{"formula": "Mg2TiPt9", "sg": "P4/mmm", "xc": "r²SCAN", "V_zz(Mg) [×10²¹ V/m²]": 0.13, "Mg quadrupolar asymmetry parameter η_Q": 0.00, "magnitude of the Mg quadrupole coupling constant [MHz]": 0.646, "highest-frequency Mg NQR line [MHz]": 0.194, "V_zz(Ti) [×10²¹ V/m²]": -0.35, "Ti quadrupolar asymmetry parameter η_Q": 0.00}
{"formula": "Y2GeS5", "sg": "P21/c", "xc": "HSE06", "theoretical minimum direct energy gap [eV]": 3.01, "bandgap calculated with spin–orbit coupling (SOC) [eV]": 2.86}
{"formula": "Cu8Ge2As", "sg": "Immm", "xc": "r²SCAN", "Cu 3d orbital occupancy per atom": 9.8, "Cu 3d-band center vs. E_F (occupied states) [eV]": -3.43, "Ge 4s orbital occupancy per atom": 1.6, "Ge 4s-band center vs. E_F (occupied states) [eV]": -9.58, "Ge 4p orbital occupancy per atom": 3.6, "Ge 4p-band center vs. E_F (occupied states) [eV]": -4.24}
{"formula": "orthorhombic RbNaSnF6", "sg": "Pbcn, no. 60", "xc": "r²SCAN", "electron effective mass m* [m₀]": 0.69}
{"formula": "monoclinic RbPaAt6", "sg": "C2/m, no. 12", "xc": "r²SCAN+rVV10", "volume [Å^3/atom]": 50.4}
{"formula": "rhombohedral TlEuS2", "sg": "R-3m, no. 166", "xc": "r²SCAN+rVV10", "B/G ratio": 1.97, "longitudinal speed of sound [km s⁻¹]": 3.38, "sound velocity v_T (shear mode) [km s⁻¹]": 1.86, "mean acoustic wave velocity [km s⁻¹]": 2.07, "Debye temperature T_D [K]": 207, "minimum lattice contribution to the thermal conductivity [W/m·K]": 0.44}
{"formula": "orthorhombic Sc2Ru3Si5", "sg": "Ibam, no. 72", "xc": "r²SCAN", "bulk resistivity times mean free path along the axis where the product is largest [×10⁻¹⁶ Ω m²]": 190}
{"formula": "tetragonal MgGaAlSe4", "sg": "I-4, no. 82", "xc": "r²SCAN+rVV10", "pressure derivative of the band gap [meV/GPa]": 47.8, "theoretical band gap volume deformation potential [eV]": -1.92, "theoretical volume deformation potential of the minimum direct band gap [eV]": -1.92, "bulk modulus [GPa]": 40.1}